{"compound": "alpha-quartz silica", "system": "V_{O}–Zr_{Si} complex, charge +1, spin 1/2, about C1 symmetry, nucleus: O with 2 Si at 1.59 to 1.64 Å, 1.59 Å from the atom with the most spin", "method": "HSE", "remark": "this charge is never the stable one", "isotropic ¹⁷O hyperfine coupling a [MHz]": -52.8, "axial ¹⁷O hyperfine coupling b (A∥ = a + 2b) [MHz]": -9.50, "quadrupole coupling eQVzz/h of ¹⁷O [MHz]": -5.13, "field-gradient asymmetry η": 0.12, "net spin on the atom (in its Voronoi cell) [electrons]": 0.063, "net s spin on the atom (in its PAW sphere) [electrons]": 0.006}
{"compound": "monoclinic HfO2", "space_group": "P21/c", "system": "Ti on Hf's site next to a vacancy of O, charge -1, spin 1/2, on the O site with 3 Hf at a mean 2.08 Å, about C1 symmetry, nucleus: O with 3 Hf at 2.10 to 2.22 Å and 1 Ti at 2.19 Å, 2.19 Å from the atom with the most spin", "method": "HSE", "isotropic ¹⁷O hyperfine coupling a [MHz]": 3.10, "axial ¹⁷O hyperfine coupling b (A∥ = a + 2b) [MHz]": 1.81, "quadrupole coupling eQVzz/h of ¹⁷O [MHz]": 0.92, "field-gradient asymmetry η": 0.61, "net spin on the atom (in its Voronoi cell) [electrons]": 0.015, "net p spin on the atom (in its PAW sphere) [electrons]": -0.003}
{"compound": "alpha-alumina", "system": "V_{Al} center, charge +2, spin 3/2, about C1 symmetry, nucleus: O with 1 O at 1.48 Å and 2 Al at 2.07 to 2.08 Å, 2.71 Å from the atom with the most spin", "method": "DD-PBE0 on HSE06 geometries", "remark": "a lower, rearranged state exists; the state is in doubt", "isotropic ¹⁷O hyperfine coupling a [MHz]": -5.16, "axial ¹⁷O hyperfine coupling b (A∥ = a + 2b) [MHz]": -1.33, "quadrupole coupling eQVzz/h of ¹⁷O [MHz]": -20.7, "net spin on the atom (in its Voronoi cell) [electrons]": 0.045}
{"compound": "InGaZnO4", "space_group": "P2/m", "system": "vacancy of Zn next to a vacancy of Zn, Ga and Zn ordered in rows, charge -1, spin 1/2, about C1 symmetry, nucleus: O with 1 O at 1.31 Å and 1 In at 2.27 Å, part of the defect and with the most spin", "method": "DD-PBE0 on HSE06 geometries", "isotropic ¹⁷O hyperfine coupling a [MHz]": -44.6, "axial ¹⁷O hyperfine coupling b (A∥ = a + 2b) [MHz]": -87.9, "quadrupole coupling eQVzz/h of ¹⁷O [MHz]": 15.3, "net spin on the atom (in its Voronoi cell) [electrons]": 0.508}